| Formula | Space group | Case | Method | Remark | Result |
|---|---|---|---|---|---|
| OsSi | Pm-3m | free-standing 0.56 nm diameter [110] nanowire, 8 atoms per repeat, as Os4Si4, 300 K, current along the wire | PBEsol on rescaled r2SCAN geometries | not checked against measurements | ballistic conductance 3.18 G₀; Sharvin conductance per unit area 1.01 ×10¹⁵ S/m²; Sharvin conductance per unit area relative to the bulk value 2.14; CRTA conductivity divided by the bulk value at identical τ 0.793; majority-spin ballistic conductance fraction G_maj/(G_maj + G_min) 42 % |
| NbB2 | P6/mmm | H trapped at a vacancy of B, H next to 1 B | r2SCAN | the real crystal is probably full of vacancies, unlike this ideal one | lowest of the three local vibrational mode energies of H (host atoms fixed) 97 meV; ħω_2 of H in the frozen host (ω1 ≤ ω2 ≤ ω3) 139 meV; highest H vibrational frequency ħω in the rigid-lattice approximation 186 meV |
| otherwise adsorbate-free Si(001)-(2×1) | - | reaction GeH3* → GeH2* + H* (decomposition of an adsorbed fragment; the group's H moves to a surface Si atom that is three or more bonds from its site) at the two atoms of one dimer (Si-GeH3 and Ge-H), A = 2.36 nm² per surface cell | r2SCAN+rVV10 | a bare dimer is flat rather than buckled in some state; a structure isn't fully relaxed | change in activation barrier due to zero-point energy -0.11 eV |
| thermal ALD of TaN on N-terminated ε-TaN(10-11) from Ta(N(CH3)2)5, then N2H4 | - | doses: 10 Pa for 2 s then 100 Pa for 10 s, with 5 s purges | a mean-field microkinetic model on optB88-vdW//rev-vdW-DF2 (worse than guessing on published processes) | this model missed its lab check; the model lacks some of a nitride's states, so a lack of growth may be false; the model has no sink for the precursor's carbon, so any that stays limits growth; no growth of TaN; that may be false, as this functional puts deposition too far uphill | net N loading per cycle at T = 100 °C 0.00 atoms/nm²; net Ta loading per cycle at T = 100 °C 0.00 atoms/nm² |
| α-cristobalite SiO2(101) at a hydroxyl coverage of 4.9 nm⁻² (one OH per silanol Si) | - | reaction O-AlEt2* + H2O2 → O-AlEt(OOH)* + C2H6 (co-reactant's ligand exchange; following O-H* + AlEt3 → O-AlEt2* + C2H6; the grafted Al is bonded to one O and one OH of the surface), in-plane supercell area of 1.63 nm² | RPBE//r2SCAN+rVV10 | not checked against measurements; includes a rearrangement of the surface | binding energy of the reactant to the surface (negative if bound) -0.49 eV |
| Mo2C | Pbcn | interstitial gold (Au(i)) diffusion, lattice constants a < c < b | r2SCAN | not checked against measurements | migration energy along [001] 0.92 eV; upper bound on the migration barrier within the (010) plane 2.28 eV; upper limit on the migration energy for diffusion in all three dimensions 2.54 eV; solution energy at the highest saddle point, relative to bulk Au 7.58 eV |
| an N vacancy with added H near the interface of Si3N4 on the polar faces of GaN | - | 1.2 Å into the amorphous Si3N4 from interface 1, the Ga face, (0001), of GaN against Si3N4 | r2SCAN | one site in one model; the passivant doesn't stay bonded at the defect; this method missed its lab check | N-H bond length, charge state +2 1.048 Å; harmonic-approximation N-H stretch wavenumber ν̃ at q = +2 2932 1/cm; anharmonic nitrogen-hydrogen stretching wavenumber, charge +2 2615 1/cm; harmonic ω(N-D) at charge state +2 2142 1/cm; anharmonic N-D stretching frequency, charge state +2 1977 1/cm |
| 1T-HfS2 | P-3m1 | Ag(Hf) center | DD-RSH-CAM | - | minimum Ag–S interatomic distance in charge state -2 2.57 Å; Ag displacement from the ideal lattice site, charge state -2 0.00 Å; minimum Ag–S interatomic distance in charge state -3 2.72 Å; Ag displacement from the ideal lattice site, charge state -3 0.02 Å |
| aniline adsorbed on bare β-Si3N4(10-10) | - | coverage 0.76 per nm², reacted: split into C6H6N (on Si) and H (on N), 1 N-H bond opened | rev-vdW-DF2//r2SCAN+rVV10 | not checked against measurements; other products may be lower | energy of reactive adsorption from the gas phase, negative for exothermic adsorption -4.27 eV |
| HfZrO4 | Pc | Mg on Hf's site next to W on Hf's site, polar orthorhombic phase, Hf and Zr in alternate (001) planes, charge -1, spin 1/2, about C1 symmetry, nucleus: O with 2 Zr at 2.13 to 2.22 Å, 1 W at 2.15 Å and 1 Mg at 2.16 Å, 2.15 Å from the atom with the most spin | DD-PBE0 on HSE06 geometries | - | isotropic hyperfine interaction with the oxygen-17 nucleus -0.80 MHz; uniaxial hyperfine constant b of the oxygen-17 nucleus (A∥ = a + 2b) -4.38 MHz; N↑ − N↓ in the atom's Voronoi cell 0.032 electrons |
| amorphous indium gallium zinc oxide with an atomic ratio of In:Ga:Zn = 3:1:2 | - | O atom (of a hydroxyl; neighbours Zn at 2.08 Å (which has 5 O), In at 2.16 Å (6 O); H at 0.976 Å; 0.98 Å from the defect) at interstitial H (charge +1; as a hydroxyl; nearest metals In at 2.4 Å, In at 2.4 Å, Ga at 2.4 Å, Zn at 2.6 Å and Zn at 3.2 Å), broadening of 1 eV, energy axis shifted so the ZnO peak matches experiment | LAK with a full core hole on r2SCAN geometries | such values missed their lab check; a learned potential made the glass | photon energy at which the O K-edge absorption cross section first reaches 0.25 Mb 533.20 eV; O K-edge absorption centroid position in the 528–548 eV window 539.14 eV; photon energy of the 1st of 3 absorption maxima at the oxygen K edge 535.8 eV; position of the 2nd of 3 oxygen K-edge absorption peaks 540.4 eV; O K-edge photoabsorption peak location (no. 3 of 3) 543.1 eV |
| CH4 adsorbed on bare α-Al2O3(1-102) | - | coverage 0.82 per nm², intact | r2SCAN+rVV10 | - | Bader net charge on the adsorbed molecule or its fragments -0.01 e; vacuum energy level shift on adsorption -0.20 eV |